an O vacancy with added 2 F near the interface of amorphous HfO2 on amorphous InGa3Zn2O8, 1.0 Å into the amorphous HfO2 from interface 1
functional: HSE06
remark: one site in one model; includes a wider rearrangement of the stack; a lower structure may be missing; not checked against measurements
binding energy of 2 F atoms relative to separate interstitials 4.0 Å into amorphous HfO2 (positive if bound), Fermi level at the amorphous InGa3Zn2O8 valence-band edge: -1.81 eV
F binding energy, positive when bound, referenced to 2 separate F_i 4.0 Å into a-HfO2, E_F at mid-gap of a-InGa3Zn2O8: 1.84 eV
binding energy (positive if bound) relative to 2 separate atoms of interstitial F 4.0 Å into the amorphous HfO2, Fermi level at the CBM of amorphous InGa3Zn2O8: 2.19 eV